First-principles data

Task: estimate the r2SCAN result for Mo4S5Se2Te in Pm (remark: doubtful: it includes the strain energy of another functional's geometry).
Answer: formation enthalpy -0.80 eV per atom